DFT results

r2SCAN predicts that rhombohedral YAg6F12 (#148) has a modulus of rigidity of 13 GPa and an E of 35 GPa.
r2SCAN predicts that tetragonal Mn3Al3Ge (#129) (remark: the magnetic order is undecided) has a maximum local magnetic moment of 3.13 μB, a net magnetization of 0.00 T, a magnitude of the spin polarisation P at the Fermi energy of 0.00 % and an E(lowest non-FM order) − E(FM) of -26 meV per magnetic atom.
r2SCAN predicts that trigonal Ni13In9 (#164) has a formation energy per atom of -0.12 eV per atom.
HSE06 gives monoclinic arsenic selenide (#14) a calculated direct gap E_g^dir of 2.26 eV and a calculated SOC-corrected band gap of 1.97 eV. As measured, As2Se3 (P21/c) has an optical gap of 2.0 eV (monoclinic, single crystal, 10 K, direct-transition fit to absorption edge). As measured, As2Se3 (phase not stated) has a smallest direct gap of 2.0 eV (single crystal, 300 K, optical absorption).
r2SCAN+rVV10 gives tetragonal Na2Y2Hg3 (#123) a calculated density of 7.49 g/cc, an energy relative to the most stable decomposition products of 21 meV per atom, a cohesive energy per atom of 2.29 eV per atom and a total density of states (TDOS) at E_F of 0.49 per eV per atom.
r2SCAN+rVV10 predicts that the (110) orthorhombic ordered Cs0.5Rb0.5CO2 surface (#26) (same orientation, cut at a different position) (remark: may be polar) has an E_surf of 0.92 J/m2.
r2SCAN+rVV10 gives a neutral bismuth vacancy defect in tetragonal sodium bismuth sulfide (NaBiS2) (#141) a change in net magnetic moment per vacancy of 0.60 μB.
r2SCAN gives tetragonal ordered Ta0.75Nb0.25Ni3 (#123) a calculated density of 11.57 g/cc, an energy relative to the most stable decomposition products of 2 meV per atom, a cohesive energy per atom of 5.71 eV per atom and a total density of states (TDOS) at E_F of 0.37 per eV per atom.
r2SCAN predicts that orthorhombic TaNb5BiTe (#25) has a formation energy per atom of -0.10 eV per atom.
r2SCAN predicts that tetragonal NaBa2Y2Os6Si6 (#139) has a calculated density of 8.00 g/cc, an energy relative to the most stable decomposition products of -7 meV per atom, a cohesive energy per atom of 5.93 eV per atom and a total density of states (TDOS) at E_F of 0.42 per eV per atom.
r2SCAN predicts that rhombohedral Ti2Au2C (#166) has a calculated density of 11.32 g/cc, an energy relative to the most stable decomposition products of 33 meV per atom, a cohesive energy per atom of 5.42 eV per atom and a total density of states (TDOS) at E_F of 0.50 per eV per atom.
r2SCAN predicts that the (010) orthorhombic Ni5PtN2 surface (#65) has a ΔE_ads of undissociated H2O at the r²SCAN level of -0.40 eV.